Q: What does hybrid DFT (HSE06) give for BaAu<sub>3</sub>Bi<sub>3</sub> in P6<sub>3</sub>/m?
A: The computed VBM–CBM gap is 0.00 eV.